{"compound": "rhombohedral perovskite lanthanum aluminium oxide", "system": "Hf dopant on an Al site next to a N dopant on an O site, charge +2, atom: Hf with 5 O at 2.01 to 2.03 Å and 1 N at 2.13 Å, part of the defect", "method": "PBEsol ΔSCF on r²SCAN geometries", "remark": "such values missed their lab check, which had only other elements; the frozen core may make Hf's shifts 10 to 20% too large", "core-level Hf 4f binding-energy shift (relative to Hf on Al's site at charge +1) [eV]": 0.20}